First-principles data

La1 Te3 Y1(011) surface [Cmcm, orthorhombic], outermost layer Te, subsurface Te and Te; r2SCAN+rVV10; specific surface energy: 0.54 J m-2
Sr2MgRhO6 [I4/m], (101) surface, ending in half a plane of Mg over O; r2SCAN meta-GGA; specific surface energy: 1.31 J m-2
BaSr3Ir [P21], (100) surface, ending in Sr over Ba; r2SCAN+rVV10; specific surface energy: 0.61 J m-2
Bi2 Cr1 In1 O6(001) surface [P21/c, monoclinic], outermost layer BiO, subsurface O; r2SCAN+U; specific surface energy: 1.09 J m-2
Hf3 Si1(110) surface [Pm-3m, cubic], outermost layer half a layer of HfSi, subsurface 2 Hf; r2SCAN meta-GGA; specific surface energy: 1.90 J m-2
Ge3 Sn1 Te4(11-20) surface [R3m, rhombohedral], outermost layer half a layer of Ge2Te2, subsurface SnGeTe2; r2SCAN+rVV10; specific surface energy: 0.47 J m-2
Ca1 Ge2 Pt1(100) surface [Cmcm, orthorhombic], outermost layer Ca1 Ge2 Pt1, subsurface Ca1 Ge2 Pt1; r2SCAN meta-GGA; specific surface energy: 1.03 J m-2
Cu1 Pt7(110) surface [Fm-3m, cubic], outermost layer half a layer of Pt, subsurface Pt3Cu; r2SCAN meta-GGA; specific surface energy: 1.98 J m-2
YbCuGa3 [C2/m], (010) surface, ending in YbCuGa3 over YbCuGa3; r2SCAN meta-GGA; specific surface energy: 1.13 J m-2
Na2UO2(BO3) [Cmcm], (110) surface, ending in O over O; r2SCAN+U; specific surface energy: 0.83 J m-2
La1 P3 Si1(102) surface [P21/c, monoclinic], outermost layer La, subsurface P; r2SCAN meta-GGA; specific surface energy: 0.82 J m-2
NiAs-type PtSb(10-11) surface [P63/mmc, hexagonal], outermost layer half a layer of Pt, subsurface Sb; r2SCAN meta-GGA; specific surface energy: 0.70 J m-2
hexagonal Sc3In(0001) surface, outermost layer Sc3In, subsurface Sc3In; r2SCAN meta-GGA; specific surface energy: 1.19 J m-2
As2 Ba1 Cu2(101) surface [I4/mmm, tetragonal], outermost layer As, subsurface Cu; r2SCAN meta-GGA; specific surface energy: 0.68 J m-2
Ru1 Sc2 Si2(20-1) surface [C2/m, monoclinic], outermost layer Sc, subsurface Si; r2SCAN meta-GGA; specific surface energy: 1.30 J m-2
scheelite-type barium molybdate(VI) [I41/a, tetragonal], (110) face, outermost layer O, subsurface O; r2SCAN meta-GGA; specific surface energy: 0.62 J m-2
Cs3Co(NO2)6 (cesium hexanitrocobaltate(III)) [Fm-3, cubic], (110) face, outermost layer O (out of N2O), subsurface 2 O, 2 N (out of N2O) and O; r2SCAN+U; specific surface energy: 0.22 J m-2
As1 Nd1 O1 Ru1(100) surface [P4/nmm, tetragonal], outermost layer As1 Nd1 O1 Ru1, subsurface As1 Nd1 O1 Ru1; r2SCAN meta-GGA; specific surface energy: 1.56 J m-2
Ag2TeS3 [Cc], (010) surface, ending in S over Ag; r2SCAN meta-GGA; specific surface energy: 0.28 J m-2
Cu4 Sc3 Si4(100) surface [Immm, orthorhombic], outermost layer Cu4 Sc3 Si4, subsurface Cu4 Sc3 Si4; r2SCAN meta-GGA; specific surface energy: 1.97 J m-2
CrP4 (chromium tetraphosphide) [C2/c, monoclinic], (13-1) face, outermost layer P, subsurface 2 P; r2SCAN meta-GGA; specific surface energy: 0.72 J m-2
In2 Mg3 Zn1(100) surface [P4/mmm, tetragonal], outermost layer half a layer of ZnIn2, subsurface 3 Mg; r2SCAN meta-GGA; specific surface energy: 0.69 J m-2
Au7 Rb3(110) surface [Cmmm, orthorhombic], outermost layer half a layer of RbAu, subsurface Rb; r2SCAN meta-GGA; specific surface energy: 0.41 J m-2
SrHfSb2 [R-3m], (10-14) surface, ending in Sb over SrHf; r2SCAN+rVV10; specific surface energy: 0.63 J m-2
Ba4 Mg1 N6 Si2(001) surface [Fddd, orthorhombic], outermost layer Ba, subsurface Ba and 2 N; r2SCAN meta-GGA (remark: The ionisation energy lies outside the usual range, so it may be wrong); specific surface energy: 0.96 J m-2
Ba2 Ge2 Te5(010) surface [Pna21, orthorhombic], outermost layer Te, subsurface Ge, Te, Ba, Ba and Te; r2SCAN+rVV10; specific surface energy: 0.54 J m-2
Ag2 In5 Mg4(10-1) surface [P2/m, monoclinic], outermost layer In, subsurface Mg; r2SCAN meta-GGA; specific surface energy: 0.65 J m-2
Ca1 Ni1 Sn2(100) surface [Cmcm, orthorhombic], outermost layer Ca1 Ni1 Sn2, subsurface Ca1 Ni1 Sn2; r2SCAN meta-GGA; specific surface energy: 0.96 J m-2
B1 Cu1 S2(001) surface [P21, monoclinic], outermost layer CuS, subsurface B; r2SCAN meta-GGA; specific surface energy: 0.48 J m-2
AgC6F5 ((pentafluorophenyl)silver(I)) [Cmcm, orthorhombic], (100) face, outermost layer 2 F, subsurface 2 C; r2SCAN+rVV10; specific surface energy: 0.15 J m-2
ZrVO4 [I41/a], (112) surface, ending in O over 2 O; r2SCAN+U; specific surface energy: 1.08 J m-2
BaCu2Si2O7 [Pnma], (100) surface, ending in O over half a plane of Ba2Si4, 2 O and 2 O; r2SCAN meta-GGA; specific surface energy: 0.83 J m-2